[DFT-HSE06] PdCuSn4 (P4/mmm): N(E) within ~0.4 eV of EF = 0.342 states/eV per atom, maximum phonon frequency at Γ (simulation cell) = 158.4 cm⁻¹
[DFT-r2SCAN] RbClF6 (R-3m), on the lattice of RbBrF6: calculated lowest direct band-gap energy E_dir = 3.678 eV
[DFT-HSE06] RbLiCd3O4 (Cm), ε_[010] = +1%, uniaxial: a-axis length = 11.97 Å, b = 3.718 Å, c-axis lattice parameter = 8.671 Å, crystal density = 5.824 g/cm3, mean distance to the closest neighbouring atom = 2.181 Å, distance from lithium to the closest atom in its first coordination shell = 1.965 Å
[DFT-r2SCAN] NbAu (Pmma): enthalpy of formation = -0.14 eV atom⁻¹
[PBEsol0] Na4AgCl5 (R-3m): atomic volume = 21.5 A^3/atom
[PET-OMAD-S (machine-learned potential)] Ga4C2SSe (I-4): enthalpy of formation = -0.13 eV atom⁻¹
[DFT-HSE06] Sc4HfZrN4 (C2/m): aggregate compressional wave velocity VP = 7.318 km s⁻¹, transverse sound velocity vt of the polycrystalline aggregate = 4.369 km s⁻¹, ΘD (elastic) = 597.8 K
[BLYP+SOC] CuCo3Pt2 (P2/m): N(E) within ~0.2 eV of EF = 1.171 states/eV per atom, largest local spin magnetic moment μ_spin = 1.679 Bohr magnetons, maximum absolute local orbital moment = 0.088 Bohr magnetons
[DFT-HSE06] Ba2AuP (R3m): calculated energy gap = 1.28 eV
[DFT-PBEsol] Ti2NbSi2 (P4/mbm), ε_[110] = -1.5%, uniaxial: atomic volume = 14.9 A^3/atom
[PET-OMat-S (machine-learned potential)] Ga2Al4N5P (P3m1), (11-20) biaxial strain, ε = +0.75%: softest optical mode frequency at q = 0 (negative if unstable) = 72.83 cm⁻¹
[DFT (LDA)] HfTaWMo (Pmmm) (remark: doubtful: it includes the strain energy of another functional's geometry): enthalpy of formation = 0.01 eV atom⁻¹
[PET-MAD-S 1.6 (machine-learned potential)] TaVMoRu (P4mm), +1% biaxial strain in the (100) plane: strain energy per atom = 4.021 meV atom⁻¹, ⟨σ∥⟩ (tension positive) = 4.144 GPa
[DFT-r2SCAN] MgGa2Ge2 (I4/mmm): crystal density = 5.067 g/cm3, mean distance to the closest neighbouring atom = 2.676 Å, a-axis length = 4.429 Å, c-axis lattice parameter = 10.33 Å, average Ge-site bond length (8 nearest neighbors) = 2.870 Å
[DFT-r2SCAN] BaMg2N2 (P-3m1), pressurized to 3 GPa: a-axis length = 3.632 Å, c-axis lattice parameter = 6.647 Å, crystal density = 4.677 g/cm3, mean distance to the closest neighbouring atom = 2.308 Å, distance from magnesium to the closest atom in its first coordination shell = 2.168 Å, d_max from Mg to its first coordination shell = 2.185 Å
[DFT-r2SCAN] CaGe (Cmcm), (001) biaxial strain, ε = +3%: d_max from Ge to its first coordination shell = 2.587 Å, lattice strain perpendicular to the (001) planes = -1.374 %
[vdW-DF3-opt2] Ba4N2HBr (R-3m): atomic volume = 26.3 A^3/atom
[SCAN] Y3NiAl5 (P-62m): calculated energy gap = 0.00 eV
[DFT-HSE06] Na2MgZrTe4 (P2/m): calculated lowest direct band-gap energy E_dir = 0.739 eV
[mBEEF] Ta2Ru3Al (P4/mmm): N(E) within ~0.2 eV of EF = 0.745 states/eV per atom
[DFT-PBEsol] PbN3Cl (P21/m), ε_[001] = +2.4%, uniaxial: calculated energy gap = 2.76 eV
[SCAN+rVV10] ScPtRhZn (I-4m2): enthalpy of formation = -1.00 eV atom⁻¹
[DFT (LDA)] Sc3AsS2Se4 (Cm): calculated lowest direct band-gap energy E_dir = 0.915 eV
[DFT-PBEsol] CsRbLi2Br3Cl (Amm2): maximum phonon frequency at Γ (simulation cell) = 349.2 cm⁻¹, mixing enthalpy with respect to Amm2 CsRbLi2Br4 and Amm2 CsRbLi2Cl4 = 8.338 meV atom⁻¹
[DFT-PBEsol] CsZnInBr2Cl4 (C2): static relative permittivity = 7.6
[LDA (VWN)] VRhZn (P4/nmm), -3% biaxial strain in the (001) plane, other dimensions held (remark: doubtful: the average over energy may be far from the value at the Fermi level itself, and can even change the other way): N(E) within ~0.2 eV of EF = 0.617 states/eV per atom
[PET-MAD-S 1.6 (machine-learned potential)] CsCuF5 (Immm): G_Hill = 13.31 GPa, isotropic Young's modulus in the Voigt–Reuss–Hill (VRH) scheme = 34.23 GPa, Poisson's ratio (Voigt–Reuss–Hill average) = 0.286, aggregate compressional wave velocity VP = 3.221 km s⁻¹, transverse sound velocity vt of the polycrystalline aggregate = 1.763 km s⁻¹, ΘD (elastic) = 231.5 K
[DFT-r2SCAN] ScPtPdZn (I-4m2): N(E) within ~0.2 eV of EF = 0.344 states/eV per atom, average Fermi velocity = 6.255 10⁵ m/s, Drude plasma energy ħω_p averaged over directions = 5.090 eV, intraband plasma energy for polarisation parallel to the basal plane = 3.437 eV, Drude plasma energy ħω_p along the c axis = 7.355 eV, ρ0λ averaged over transport directions = 13.67 10⁻¹⁶ Ω m²
[r2SCAN+SOC] Cr6AlSi (P4/mmm) (remark: doubtful): N(E) within ~0.2 eV of EF = 0.513 states/eV per atom, largest local spin magnetic moment μ_spin = 2.597 Bohr magnetons, maximum absolute local orbital moment = 0.012 Bohr magnetons
[PBEsol+D3(BJ)] Mg2CdZnO4 (P-4m2) (remark: doubtful): hole effective mass mh* harmonically averaged over directions = 0.708 m0
[PET-OMat-S (machine-learned potential)] CdZn3O4 (R-3m): softest optical mode frequency at q = 0 (negative if unstable) = 72.70 cm⁻¹
[DFT-r2SCAN] Zn2GeSiN4 (I-42m): softest optical mode frequency at q = 0 (negative if unstable) = 185.9 cm⁻¹, average κL at 300 K = 58.47 W/mK, 300 K lattice thermal conductivity (LTC) transverse to the c axis = 60.57 W/mK, c-axis lattice thermal conductivity at 300 K = 54.27 W/mK, mean κ_lat of the monoisotopic crystal at T = 300 K = 66.21 W/mK